Compound & System & Functional & Remark & lg(k_rev/s⁻¹) at 300 °C, site-normalised, unit coverages \\
\hline
reaction Ru(cymene)* + O* → Ru(cyclo[C(C(CH3)2)CHCHC(CH3)CHCH])* + OH* on Ru(10-11) & cymene: p-cymene & harmonic transition-state theory on RPBE//rev-vdW-DF2 & an adsorbate's ring lies on the surface, and has nearly left its metal; the barrier may be too low, as DFT didn't follow the whole path & 8.6 \\
Ti(CH3)Cl2* dissociation into Ti(CH3)Cl* and Cl* on the Si-terminated C49-TiSi2(021) surface (a < c < b) & - & harmonic transition-state theory on optB88-vdW//rev-vdW-DF2 & the same calculation in rev-vdW-DF2 missed its lab check on barriers; the saddle has no imaginary mode on a rigid slab; the barrier may be far too high, as the path may not begin at the reactant's lowest pose; the saddle is mainly another motion than the bond's breaking & 5.0 \\
the reaction MoCp(CO)2(NO)* + O* → Mo(cyclo[CCHCHCHCH])(CO)2(NO)* + OH* on Mo(321) & - & harmonic transition-state theory on RPBE//rev-vdW-DF2 & an adsorbate's ring lies on the surface, and has nearly left its metal & -2.7 \\
the reaction Si2H6* → SiH3SiH2* + H* on Si-terminated tetragonal MoSi2(112) precovered with 6.5 Br per nm² & 1.24 nm² cell & harmonic transition-state theory on rev-vdW-DF2 & this method missed its lab check on clean surfaces' barriers; the surface itself rearranges; the layer rearranges into a higher form than its reference, and a lower one may exist; the layer has a lower arrangement that the search missed & 3.8 \\